Computed values

r2SCAN meta-GGA predicts that ZnGeAsP [I2₁2₁2₁] has a modulus of elasticity in shear of 49 GPa and a modulus of elasticity of 122 GPa.